Pca2₁ Hf0.5Zr0.5O2 with 18.8% Fe on cation sites, compensated by vacancies on 4.69% of O sites, zero external stress, one Hf13Zr13Fe6O61 SQS supercell, one domain, index 1 for the long axis and 3 for the polar axis, pointing along P relative to fluorite by r2SCAN+rVV10 (remark: not checked against measurements; an electronic state is unsure) => piezoelectric constant e33 -1.53 C/m², piezoelectric constant e31 -1.27 C/m², piezoelectric constant e32 -1.33 C/m², piezoelectric constant e15 -0.18 C/m², piezoelectric constant e24 0.57 C/m²
bare W(110) versus amorphous Si3N4 with surface densities of 4.3 nm⁻² NH2 and 4.3 nm⁻² NH, initial uptake of methoxo(methyl)bis(methylcyclopentadienyl)hafnium after the inhibitor acetic acid (100 Pa; a layer with a one-molecule gap in each cell wherever it stays), precursor gas at 10 Pa by transition-state theory on rev-vdW-DF2//r2SCAN+rVV10 (no better than guessing on published processes) (remark: this method missed its lab check on sticking probabilities; first steps on ideal surfaces, not a film's selectivity; one patch of a glass that a learned potential made; the slab has a lower form; this approach missed its lab check on selectivity; uptake on Si3N4 may be too low; uptake on W(110) is rough) => log10 of the uptake rate on W(110) over that on Si3N4 (150 °C) -7.2, log10 of the uptake rate on W(110) over that on Si3N4 (250 °C) -5.8, log10 of the uptake rate on W(110) over that on Si3N4 (350 °C) -4.8
the reaction SiF2CH3* → CH3* + SiF2* on Ir(111) by RPBE//rev-vdW-DF2 (remark: not checked against measurements) => reaction energy (each species adsorbed separately) -0.14 eV
N on O's site with added F near the interface of amorphous SiO2 on amorphous InGaZnO4 (model 2), 6.4 Å into the amorphous InGaZnO4 from interface 1 by HSE06 (remark: one site in one model; includes a wider rearrangement of the stack; an unsure charge correction; not checked against measurements) => binding energy (positive if bound) relative to a free F atom (charge +3 before and after) 3.55 eV, binding energy (positive if bound) relative to a free F atom (Fermi level at mid-gap of amorphous InGaZnO4) 2.50 eV
diamond cubic Si, (Bi_{Si}–C_{i}) defect complex, in the q = +1 charge state by r2SCAN (remark: such values missed their lab check; one k-point can split like atoms by about 0.3 eV; the frozen core may make Si's shifts 10 to 20% too large) => initial-state Si 2p binding-energy shift from the perfect crystal (one atom 3.6 Å from the defect's centre) 0.55 eV, initial-state Si 2p binding-energy shift from the perfect crystal (one atom 3.7 Å from the defect's centre, the lower in value of 2 sorts there) 0.26 eV, initial-state Si 2p binding-energy shift from the perfect crystal (one atom 3.7 Å from the defect's centre, the higher in value of 2 sorts there) 0.55 eV, initial-state Si 2p binding-energy shift from the perfect crystal (mean over 2 atoms 4.2 Å from the defect's centre, the lower in value of 2 sorts there) 0.36 eV, initial-state Si 2p binding-energy shift from the perfect crystal (one atom 4.2 Å from the defect's centre, the higher in value of 2 sorts there) 0.69 eV, initial-state Si 2p binding-energy shift from the perfect crystal (mean over 2 atoms 4.4 Å from the defect's centre) 0.15 eV
bare Ru(0001), band of the Mo-Cl stretch of Cl bonded to Mo and Ru (one mode per cell) at the reacting site after the step MoOCl4 → MoOCl3* + Cl*, 1.0 nm² cell by rev-vdW-DF2 (remark: the product may have lower forms) => mean length of the stretching bonds 2.368 Å
dissociative attachment of a free electron to GaH(PH3) (gas phase, products Ga(PH3)⁻ and H) by B2GP-PLYP-D3(BJ)//ωB97X-D3(BJ) (remark: not checked against measurements) => thermochemical threshold energy at 0 K 2.47 eV
gas-phase dissociative electron attachment e⁻ + BH(OMe) → BH + OCH3⁻ by r2SCAN-D4//ωB97X-D3(BJ) (remark: not checked against measurements) => thermochemical threshold energy at 0 K 3.99 eV
Pca2₁ Hf0.5Zr0.5O2 with 6.25% Lu on cation sites, compensated by vacancies on 1.56% of O sites, film orientation (001), biaxial strain -2%, alloy model: one Hf15Zr15Lu2O63 SQS, domain state: single, tensor axes: 1 = long axis, 3 = P direction from the fluorite reference by LDA (remark: not checked against measurements) => piezoelectric constant e33 -0.93 C/m², piezoelectric constant e31 -0.30 C/m², piezoelectric constant e32 -1.57 C/m², piezoelectric constant e15 0.07 C/m², piezoelectric constant e24 0.88 C/m²
gas-phase dissociation Rh(dmae)2⁺ → Rh(dmae)⁺ + dmae, dmae: 2-dimethylaminoethoxo by ωB97M-V//ωB97X-D3(BJ) (remark: not checked against measurements) => dissociation energy at 0 K 4.61 eV
O at an interstitial site in amorphous In-Zn oxide (In:Zn = 5:1 at. ratio), at a site where it rests at charge 0 as a peroxide ion, with O bonded to Zn at 2.05 Å, In at 2.30 Å, In at 2.37 Å, and O bonded to In at 2.12 Å, In at 2.23 Å, In at 2.39 Å by DD-PBE0 (remark: a learned potential made the glass; not checked against measurements, and a related check on crystals missed; one site in one model) => transition level below conduction band (0/-2) 0.81 eV, transition level above valence band (0/-2) 1.73 eV
wurtzite GaN, (V_{Ga}–V_{N}) defect complex, charge -1, spin 1/2, about C1 symmetry, nucleus: Ga with 4 N at 1.92 to 1.96 Å, 1.92 Å from the atom with the most spin, the lower in isotropic coupling's size of 2 such by DD-PBE0 on HSE06 geometries => quadrupole coupling eQVzz/h of ⁶⁹Ga 13.8 MHz, net spin on the atom (in its Voronoi cell) -0.005 electrons
gaseous ZrClI, name: chloroiodozirconium by ωB97M-V//ωB97X-D3(BJ) (remark: the singlet is spin-contaminated, so the true gap is probably about twice this) => electronic energy of the singlet relative to the triplet 0.09 eV
reaction Ti(C2H5)CpCl2* → Ti(C2H4)CpCl2* + H* on Al-terminated Al3Ti(110) by optB88-vdW//rev-vdW-DF2 (remark: this method puts whole depositions too far uphill; a bond is so stretched that an adsorbate may be little more than its pieces) => reaction energy (each species adsorbed separately) 0.47 eV
cubic In2O3, N_{O} defect by G0W0@r2SCAN + r2SCAN relaxation energies (remark: the host's gap may be too narrow; not converged with the cell's size; not checked against measurements) => transition level above valence band (0/-1) 2.00 eV
TiCl4 adsorbed on bare monoclinic HfO2(001), coverage 0.95 per nm², reacted: split into TiCl3 (on Hf and O) and Cl (on Hf), 1 Ti-Cl bond opened by HSE06-D3//r2SCAN+rVV10 (remark: not checked against measurements; the surface is metastable, as it has a lower form; other products may be lower) => reactive adsorption energy from the gas (negative if exothermic) -4.56 eV